[HSE06] beta-Si3N4, substitutional Mg on the Si site adjacent to substitutional B on the Si site (MgSi–BSi), charge 0, spin 1/2, about C1 symmetry, nucleus: N with 1 N at 1.44 Å, 1 Si at 1.85 Å and 1 Mg at 2.06 Å, with the most spin: smallest-magnitude principal value of the ¹⁴N hyperfine tensor = -2.45 MHz, principal component of A(¹⁴N) with the second-largest magnitude = -3.47 MHz, ¹⁴N HFC tensor principal value of greatest magnitude = 113 MHz, core-polarization correction to the ¹⁴N Fermi-contact hyperfine coupling = -38.5 MHz
[r²SCAN] hexagonal Ru (P63/mmc, No. 194), interstitial N paired with interstitial O, supercell of 96 sites, pair distance 3.16 Å, 1 shared host neighbour, N with 6 and O with 4 neighbouring Ru (remark: not checked against measurements): E_bind (> 0 attractive, < 0 repulsive) = -0.160 eV
[DD-PBE0 on HSE06 geometries] h-BN (P63/mmc), Al on B's site next to Be on B's site, at the measured lattice, charge +1, spin 1, about C1 symmetry, nucleus: N with 2 B at 1.44 to 1.45 Å and 1 Be at 1.58 Å, 2.73 Å from the atom with the most spin: isotropic hyperfine parameter A_iso of ¹⁴N = 6.90 MHz, nitrogen-14 anisotropic hyperfine parameter (A∥ − a)/2 = 11.4 MHz, ¹⁴N quadrupole coupling constant e²qQ/h = 4.08 MHz, site spin magnetisation (Voronoi-cell integration) = 0.458 electrons
[r²SCAN] orthorhombic NiAl3 (Pnma, No. 62), Fe3C-type structure (c < a < b), (010)[001] shear, other stress components relaxed: energy increase ΔE relative to the unsheared crystal at 17.5% shear strain = 97.2 meV/atom, energy increase ΔE relative to the unsheared crystal at 21% shear strain = 125.6 meV/atom
[HSE06] diamond-cubic Ge (Fd-3m, No. 227), Ti interstitial defect (Ti_{i}), at the measured lattice, charge +1, spin 3/2, about Td symmetry, nucleus: Ge with 4 Ge at 2.43 to 2.45 Å, 5.0 Å from the atom with the most spin, mean of 4 alike (remark: the isotropic part lacks core polarization): ⁷³Ge A-tensor principal component with the smallest absolute value = -6.32 MHz, intermediate-magnitude principal value of the ⁷³Ge hyperfine tensor = -6.43 MHz, ⁷³Ge principal hyperfine coupling constant (largest in magnitude) = -6.43 MHz
[transition-state theory with Eckart tunneling on ωB97M-V//ωB97X-D3(BJ)] abstraction Ta(CH3)3Cl2(g) + CF3(g) → Ta(CH2)(CH3)2Cl2(g) + CHF3(g) (remark: not checked against measurements): log10 of the per-collision reaction probability at 100 °C in the high-pressure limit = -7.6, log10 of the per-collision reaction probability at 200 °C in the high-pressure limit = -7.1, log10 of the per-collision reaction probability at 300 °C in the high-pressure limit = -6.7, log10 of the per-collision reaction probability at 400 °C in the high-pressure limit = -6.4
[HSE06] rutile SnO2 (P42/mnm, No. 136), substitutional N on the O site adjacent to substitutional N on the O site (NO–NO), charge -1, spin 1/2, about Cs symmetry, nucleus: N with 3 Sn at 2.01 to 2.02 Å, part of the defect, 3.32 Å from the atom with the most spin: isotropic hyperfine parameter A_iso of ¹⁴N = 3.33 MHz, nitrogen-14 anisotropic hyperfine parameter (A∥ − a)/2 = 2.58 MHz, ¹⁴N quadrupole coupling constant e²qQ/h = -3.37 MHz, electric field gradient asymmetry parameter = 0.03, site spin magnetisation (Voronoi-cell integration) = 0.047 electrons, N_s↑ − N_s↓ in the atom's PAW sphere = 0.002 electrons
[RPBE//rev-vdW-DF2] SiHI2/RhSi(011) (MnP-type, b < a < c setting, Si-terminated) with 8.2 I/nm² preadsorbed, 1.58 nm² surface supercell (remark: the same calculation in rev-vdW-DF2 missed its lab check on clean surfaces; the layer rearranges into a higher form than its reference, and a lower one may exist; an adsorbed state may be short-lived): adsorption energy difference from the bare surface (positive if weaker) = 3.61 eV
[DD-PBE0 on r²SCAN geometries] interstitial Rh in amorphous LaAlO3, in charge state +1, E_F = (E_VBM + E_CBM)/2, averaged over the most favourable site per cell (remark: not checked against measurements; a learned potential made the glass): solution energy referenced to the isolated Rh atom = -3.08 eV
[rev-vdW-DF2] the reaction BH3* → BH2* + H* on Ir(111) precovered with 2.5 Me-amd per nm², 1.61 nm² cell, Me-amd: N,N'-dimethylacetamidinate (remark: this method missed its lab check on clean surfaces' barriers; any barrier to entering the layer is left out; no saddle was found on the path; further bonds break past the saddle; the top lies below the separated reactants or products): maximum energy along the proposed reaction path, relative to the gas-phase reactant = -2.63 eV
[r²SCAN+rVV10] single Ti adatom at a close-packed step of Ag(100) (remark: the adatom is metastable, as it's lower once it enters or rearranges the surface): first-neighbour Ag distance at the step foot = 2.76 Å, Bader charge at the step's foot = 0.98 e, unsigned Hirshfeld atomic spin moment at the foot of the step = 2.14 μ_B
[transition-state theory on r²SCAN+rVV10] a single Na adatom on Zn(0001) (remark: this method missed its lab check on barriers; a barrier under about 0.01 eV isn't resolved; only a scale, as the barrier is under 3 kT): hopping rate per path in the easiest direction at 25 °C = 1.1e+12 s⁻¹, hopping rate per path in the easiest direction at 100 °C = 1.2e+12 s⁻¹, hopping rate per path in the easiest direction at 250 °C = 1.2e+12 s⁻¹, hopping rate per path in the easiest direction at 400 °C = 1.2e+12 s⁻¹
[optB88-vdW//rev-vdW-DF2] reaction ZrCpCl3* + H* → ZrCpCl2* + HCl* on Al-terminated D023-ZrAl3(110) (remark: this method puts whole depositions too far uphill): reaction energy relative to isolated adsorbed species, without coadsorbate interactions = 1.41 eV
[rev-vdW-DF2] H2 adsorbed on the N(CH3)2-precovered Al-terminated Al3Ti(110) surface (3.6 N(CH3)2/nm²), 1.4 nm² surface supercell (remark: this method missed its lab check on clean surfaces): energy of adsorption (negative = exothermic) = -0.08 eV, adsorption energy difference from the bare surface (positive if weaker) = -0.02 eV
[HSE06] interstitial O in the near-interface region of the Al2O3/As-terminated In0.5Ga0.5As(001) system, 3.1 Å into the In0.5Ga0.5As from interface 1, the upper As-terminated (001) face of In0.5Ga0.5As against Al2O3, bonded to 1 As + 1 Ga at charge 0, bonded to 1 Al + 1 Ga at charge -2 (remark: one site in one model; one charge is only metastable; its depth differs with its charge; this method missed its lab check): (0/-2) charge transition level above the VBM of In0.5Ga0.5As = 0.62 eV, CTL (0/-2) depth below the In0.5Ga0.5As CBM = -0.10 eV, 0/-2 CTL referenced to the VBM of amorphous Al2O3 = 4.69 eV, conduction band minimum of amorphous Al2O3 minus the (0/-2) charge transition level = 0.75 eV
[r²SCAN ΔSCF] non-crystalline In-Ga oxide of metal composition In:Ga = 1:2, In atom (with a share of the trapped electrons; neighbours O at 2.11, 2.12, 2.24 and 2.24 Å; nearest metal Ga at 2.64 Å; 1.62 Å from the defect) at an O vacancy (charge 0; the missing O was bonded to 2 In and 1 Ga; nearest metals In at 1.6 Å, Ga at 1.8 Å, In at 2.7 Å, Ga at 3.0 Å and Ga at 3.3 Å) (remark: not checked against measurements; a learned potential made the glass): In 3d core-level shift (CLS) from the mean In binding energy in the pristine film = -0.38 eV
[r²SCAN+rVV10] polar orthorhombic (Pca21) Hf0.5Zr0.5O2 with Al on 3.12% of the cation sites, Sc on 3.12% of the cation sites and compensating vacancies on 1.56% of the O sites, stress-free, one quasi-random Hf15Zr15AlScO63 cell, uniform polarization reversal through the tetragonal structure (remark: not checked against measurements): ferroelectric switching energy barrier = 47.1 meV per formula unit, energy of the switched state referenced to the as-built state, dopants staying on the same sites = 15.6 meV per formula unit, c-axis spontaneous polarization, half the polarization change on switching = 48.0 μC/cm2
[r²SCAN] O interstitial in amorphous In-Ga-O (In:Ga = 3:1), where the defect of charge 0 is a peroxide species, first O coordinated to Ga at 2.07 Å and In at 2.25 and 2.61 Å, second to In at 2.05 and 2.19 Å (remark: a learned potential made the glass; not checked against measurements, and a related check on crystals missed; one site in one model; includes a lasting rearrangement of the glass): charge-state transition level (2-/0) referenced to the VBM = 0.74 eV
[HISS] B1 MgO, substitutional Nb on the Mg site (NbMg), total spin moment of 0 μB in the +3 charge state and 1 μB in the +2 charge state (remark: such values missed their lab check): relaxation energy in charge state +3, from the equilibrium geometry of charge state +2 = 1.34 eV, S (q = +3, from the q = +2 geometry) = 16, effective phonon energy at charge +3, +3/+2 configuration coordinate = 81 meV, relaxation energy in charge state +2, from the equilibrium geometry of charge state +3 = 1.36 eV, S (q = +2, from the q = +3 geometry) = 17, effective phonon energy at charge +2, +3/+2 configuration coordinate = 78 meV
[r²SCAN+rVV10] hydroxylated monoclinic ZrO2(-111), with 4.5 bridging OH per nm², reaction O-H* + Ti(OiPr)4 → O-Ti(OiPr)3* + iPrOH (first ligand exchange), 1.33 nm² cell (remark: not checked against measurements): reaction energy after byproduct desorption, relative to the separated reactants = -2.75 eV, E_rxn at the preferred site among those considered (non-interacting reactants to non-interacting products) = -2.83 eV, E(adsorbed products before desorption) − E(separated reactants) = -2.70 eV, gaseous product desorption energy = -0.05 eV
[rev-vdW-DF2] Si3H8* → SiH3SiH2SiH2* + H* on the Si-terminated tetragonal MoSi2(112) surface with 9.7 CO/nm² preadsorbed, 1.24 nm² surface supercell (remark: the layer has a lower arrangement that the search missed; the surface itself rearranges; counts from the reactant's rearranged layer; the top may be too high, as its layer is in a higher form than the reactant's; may include a further rebuilding of the surface): TS Si···H distance (bond cleavage) = 1.83 Å, TS imaginary mode frequency with a frozen slab (absolute value) = 728 cm⁻¹, net adsorbate charge at the transition state from Bader analysis = 0.01 e, ZPE(TS) − ZPE(reactant state) = -0.07 eV
[HSE06-D3(BJ) on r²SCAN+rVV10 geometries] isolated H atom on suspended monolayer h-BN with one B monovacancy (remark: r2SCAN+rVV10 missed the one such barrier measured; the top is no saddle, but the path's highest minimum; partly strain, at r2SCAN+rVV10's lattice constant): energy of the membrane-crossing transition state relative to the separated atom and sheet = -5.15 eV, energy of the penetration transition state referenced to ½ H2 = -2.89 eV, penetration TS energy referenced to an adatom on the defect-free sheet = -5.12 eV
[PBEsol at r²SCAN's lattice] hexagonal La2O3 (P-3m1, No. 164), H interstitial defect (H_{i}), defect charge -1, local symmetry D3d: average distance between the defect H and its 6 neighbouring O atoms in a supercell of 70 lattice sites sampled at a single k-point = 2.551 Å
[LAK ΔSCF on r²SCAN geometries] non-crystalline In-Zn oxide of metal composition In:Zn = 1:1, Zn atom (neighbours O at 1.85, 1.93 and 2.02 Å; H at 1.86 Å; nearest metal Zn at 2.84 Å; 1.86 Å from the defect) at an O vacancy holding one H (charge +1; as H on metal; the missing O was bonded to 1 In and 3 Zn; nearest metals In at 1.8 Å, Zn at 2.1 Å, Zn at 2.3 Å, Zn at 3.1 Å and Zn at 3.3 Å) (remark: not checked against measurements; a learned potential made the glass; includes a lasting rearrangement of the glass; without the cell's charged background, about 0.2 eV higher per unit of positive charge): Zn 2p core-level shift (CLS) from the mean Zn binding energy in the pristine film = 0.16 eV